Computed values

tetragonal Al2BP3 [#119]; PBEsol; lowest optical phonon frequency at Γ (imaginary shown as negative) 117.8 cm-1; lattice thermal conductivity at 300 K, averaged over x, y and z 44.89 W/m·K; 300 K lattice thermal conductivity (LTC) transverse to the c axis 48.75 W/m·K; mean phonon thermal conductivity κ_ph at 300 K, excluding phonon-isotope scattering 45.22 W/m·K
rhombohedral ScGaCO [#166]; PBEsol; heat of formation -1.43 eV/atom
wurtzite BP [P63mc]; r2SCAN; lowest optical phonon frequency at Γ (imaginary shown as negative) 224.8 cm-1; lattice thermal conductivity at 300 K, averaged over x, y and z 401.8 W/m·K; 300 K lattice thermal conductivity (LTC) transverse to the c axis 425.3 W/m·K; c-axis phonon thermal conductivity κ_ph at T = 300 K 354.7 W/m·K; mean phonon thermal conductivity κ_ph at 300 K, excluding phonon-isotope scattering 436.2 W/m·K [measured: BP (F-43m): thermal conductivity 490 W/(m K); BP (zincblende, F-43m): thermal conductivity 4.6 W/(cm K), or 460 W/(m K)]
cubic V7Ge [#200]; rVV10; electronic DOS in a window of about ±0.2 eV centered on the Fermi energy 1.004 states/eV per atom
tetragonal Ta2WMo [#123]; HISS+SOC; electronic DOS in a window of about ±0.2 eV centered on the Fermi energy 0.664 states/eV per atom; mean magnitude of the group velocity on the Fermi surface 6.480 10⁵ m/s
Ba2Te3S [P1]; PBEsol (remark: doubtful: the k-mesh, or the interpolation on it, may be too coarse); calculated E_g 0.00 eV
zinc-blende InN, uniaxial strain ε = -1.2% along [111]; GFN1-xTB (tight binding); strain energy 0.721 meV/atom; σ (uniaxial, tension positive) -1.094 GPa
LaRhAu2 [I4/mmm]; PBEsol; c13 100.6 GPa; c33 178.4 GPa; c44 49.52 GPa; ν (Hill average) 0.373
Cd3Mg2S4Te [R3m]; PBEsol; θ_D from elastic constants 226.1 K
HfSiO4 [I41/amd], -2% uniaxial strain along [110]; RS-DDH+SOC; calculated smallest direct gap 8.643 eV
monoclinic Ag2SiSe3 [#14]; LDA; calculated smallest direct gap 0.611 eV
trigonal InGaO2 [#156]; r²SCAN+D3(BJ); calculated E_g 0.30 eV
Heusler YAu2In; LDA; lowest optical phonon frequency at Γ (imaginary shown as negative) 72.73 cm-1
trigonal C3Ge2Si [#156]; PBEsol+D3(BJ); heat of formation 0.16 eV/atom
Cs2NaTa3O9 [P-3m1]; HSE06; heat of formation -2.50 eV/atom
cubic Sc6Al2O [#225]; HSE03; calculated E_g 0.00 eV